Computed values

CuAl2-type Zr₂Ni was studied in LAK, where its density of states N(E) averaged over approximately E_F ± 0.2 eV equals 0.908 states/eV per atom.